Simulation summary

According to PBEsol, ordered Ta0.5Nb0.5Au3Zn2 (P4/mmm, tetragonal) (at 15 GPa) has a volume of 14.7 Å³ per atom.